formula & system & method & remark & result \\
\hline
otherwise H-covered Si(001)-2×1 & reaction PH2C(CH3)3(g) → PHC(CH3)3* + H* (dissociative adsorption) at the two atoms of one dimer (bare Si and bare Si), 2.36 nm² cell & transition-state theory on HSE06-D3(BJ)//r²SCAN+rVV10 & r2SCAN+rVV10 missed its lab check on barriers & log10 of the surface reaction rate constant in s⁻¹, starting from the adsorbed state, at 400 °C 8.5; log10 of the surface reaction rate constant in s⁻¹, starting from the adsorbed state, at 600 °C 9.6; log10 of the surface reaction rate constant in s⁻¹, starting from the adsorbed state, at 800 °C 10.2; log10 of the surface reaction rate constant in s⁻¹, starting from the adsorbed state, at 1000 °C 10.7 \\
α-cristobalite SiO₂(101) at a hydroxyl coverage of 4.9 nm⁻² (one OH per silanol Si) & reaction O-H* + BMe3 → O-BMe2* + CH4 (first ligand exchange), 1.63 nm² cell & transition-state theory on HSE06-D3(BJ)//r²SCAN+rVV10 with a ωB97M-V cluster correction & r2SCAN+rVV10 missed its lab check on barriers & base-10 logarithm of the forward reaction rate constant (s⁻¹) from the adsorbed complex at 300 °C 2.4; base-10 logarithm of the forward reaction rate constant (s⁻¹) from the adsorbed complex at 400 °C 3.7 \\
Si(001)-(2×1):H & reaction SiHCl(g) + H* → SiH2Cl* (insertion in a surface bond) at a surface Ge atom next to Si, 2.36 nm² cell & transition-state theory on ωB97M-V//r²SCAN+rVV10 with a CCSD(T) cluster correction & not checked against measurements; a lower path may exist & log10 of the surface reaction rate constant in s⁻¹, starting from the adsorbed state, at 800 °C 11.0; log10 of the surface reaction rate constant in s⁻¹, starting from the adsorbed state, at 1000 °C 11.3 \\
clean (001) surface of germanium with 2×1 periodicity & reaction Al (second layer) + Ge (top layer) → Al (top layer) + Ge (second layer) (direct exchange between the top two layers; the two bonded atoms swap places directly, with no adatom or vacancy to help), 2.56 nm² cell & transition-state theory on RPBE//r²SCAN+rVV10 & not checked against measurements; its electronic state is in doubt & log10 k (k in s⁻¹) at 300 °C 6.8; log10 k (k in s⁻¹) at 400 °C 7.8; log10 k (k in s⁻¹) at 500 °C 8.6 \\
hydroxylated m-HfO₂(1̄11) with 2.3 terminal and 2.3 bridging OH groups per nm² & reaction (O)2Hf(NEtMe)2* + H2O → (O)2Hf(NEtMe)(OH)* + HNEtMe (co-reactant's ligand exchange; following O-H* + Hf(NEtMe)4 → O-Hf(NEtMe)3* + HNEtMe and then O-H* + O-Hf(NEtMe)3* → (O)2Hf(NEtMe)2* + HNEtMe; the grafted Hf is bonded to three O of the surface), 1.31 nm² cell & transition-state theory on RPBE//r²SCAN+rVV10 & r2SCAN+rVV10 missed its lab check on barriers; the products lie above the transition state & log10 of the surface reaction rate constant in s⁻¹, starting from the adsorbed state, at 100 °C 5.7; log10 of the surface reaction rate constant in s⁻¹, starting from the adsorbed state, at 200 °C 7.2; log10 of the surface reaction rate constant in s⁻¹, starting from the adsorbed state, at 300 °C 8.2; log10 of the surface reaction rate constant in s⁻¹, starting from the adsorbed state, at 400 °C 8.9 \\
clean (2×1)-reconstructed Si₀.₇₅Ge₀.₂₅(001) under −1.0% epitaxial strain, matched to Si & reaction SiH2Cl2(g) → SiHCl2* + H* (dissociative adsorption; SiHCl2 goes to the Ge atom and H to the Si atom) at the two atoms of one dimer (bare Si and bare Ge), 2.36 nm² cell & transition-state theory on r²SCAN+rVV10 & this method missed its lab check on barriers; one random arrangement of the alloy & log10 of the surface reaction rate constant in s⁻¹, starting from the adsorbed state, at 800 °C 10.2; log10 of the surface reaction rate constant in s⁻¹, starting from the adsorbed state, at 1000 °C 10.5 \\
4H-SiC(0001), with one OH on each top Si atom & reaction O-H* + HfCl4 → O-HfCl3* + HCl (first ligand exchange), 0.98 nm² cell & transition-state theory on r²SCAN+rVV10 & this method missed its lab check on barriers; on the hexagonally stacked one of this polytype's two terraces & log10 of the surface reaction rate constant in s⁻¹, starting from the adsorbed state, at 100 °C 9.8; log10 of the surface reaction rate constant in s⁻¹, starting from the adsorbed state, at 200 °C 10.4; log10 of the surface reaction rate constant in s⁻¹, starting from the adsorbed state, at 300 °C 10.8; log10 of the surface reaction rate constant in s⁻¹, starting from the adsorbed state, at 400 °C 11.0 \\
hydroxyl-terminated α-Al₂O₃(0001), 15.3 bridging OH per nm² & reaction O-HfCl3* + H2O → O-HfCl2(OH)* + HCl (co-reactant's ligand exchange; following O-H* + HfCl4 → O-HfCl3* + HCl; the grafted Hf is bonded to one O and two OH of the surface), 1.37 nm² cell & transition-state theory on HSE06-D3(BJ)//r²SCAN+rVV10 & r2SCAN+rVV10 missed its lab check on barriers; the products lie above the transition state & log10 of the surface reaction rate constant in s⁻¹, starting from the adsorbed state, at 300 °C 7.5; log10 of the surface reaction rate constant in s⁻¹, starting from the adsorbed state, at 400 °C 8.4 \\
beta-Si₃N₄ (0001) surface, 6.0 NH₂/nm² + 6.0 NH/nm² & reaction Ru(chd)(CO)3 → Ru(chd)(CO)2* + CO (neutral ligand's displacement; chd = 1,3-cyclohexadiene), 1.50 nm² cell & transition-state theory on HSE06-D3(BJ)//r²SCAN+rVV10 & not checked against measurements; a lower path may exist & log10 of the surface reaction rate constant in s⁻¹, starting from the adsorbed state, at 100 °C -7.9; log10 of the surface reaction rate constant in s⁻¹, starting from the adsorbed state, at 200 °C -3.4; log10 of the surface reaction rate constant in s⁻¹, starting from the adsorbed state, at 300 °C -0.5; log10 of the surface reaction rate constant in s⁻¹, starting from the adsorbed state, at 400 °C 1.6 \\
(100) face of β-ZrF₄ & ligand transfer F* + Al(CH3)3 → CH3* + AlF(CH3)2, which hands CH3 to a top Zr atom (originally bonded to 6 F), 1.54 nm² cell & transition-state theory on HSE06-D3(BJ)//r²SCAN+rVV10 & r2SCAN+rVV10 missed its lab check on barriers; a higher saddle may lie on the way; a lower path may exist; the products lie above the transition state & log10 of the surface reaction rate constant in s⁻¹ at 150 °C, from the adsorbed state 11.2; log10 of the surface reaction rate constant in s⁻¹ at 250 °C, from the adsorbed state 11.6; log10 of the surface reaction rate constant in s⁻¹ at 350 °C, from the adsorbed state 11.9 \\
H-covered Si(001)-2×1 & reaction Sn (second layer) + Si (top layer) → Sn (top layer) + Si (second layer) (direct exchange between the top two layers; the two bonded atoms swap places directly, with no adatom or vacancy to help), 2.36 nm² cell & transition-state theory on r²SCAN+rVV10 & not checked against measurements & log10 k (k in s⁻¹) at 400 °C -8.9; log10 k (k in s⁻¹) at 600 °C -3.7; log10 k (k in s⁻¹) at 800 °C -0.3; log10 k (k in s⁻¹) at 1000 °C 1.9 \\
Ge(111) with one H atom bonded to every first-layer Ge atom & reaction Ge-H* + HfCl4 → Ge-HfCl3* + HCl (ligand exchange on a hydrogen-ended surface), 1.25 nm² cell & transition-state theory on rev-vdW-DF2//r²SCAN+rVV10 & not checked against measurements & log10 of the surface reaction rate constant in s⁻¹, starting from the adsorbed state, at 300 °C -1.7; log10 of the surface reaction rate constant in s⁻¹, starting from the adsorbed state, at 400 °C 0.4 \\
Mo(110) with 3.6 Cl per nm² on its terrace & etch step *MoOCl2 + *Cl → MoOCl3(g) (the Mo is an adatom, and takes Cl from the terrace), 1.12 nm² cell & transition-state theory on r²SCAN+rVV10 & not checked against measurements; a higher saddle may lie on the way; the products lie above the transition state; the saddle may be that of another motion & log10 k for crossing the barrier at 25 °C (k in s⁻¹) -0.3; log10 k for crossing the barrier at 250 °C (k in s⁻¹) 5.0; log10 k for crossing the barrier at 600 °C (k in s⁻¹) 7.9 \\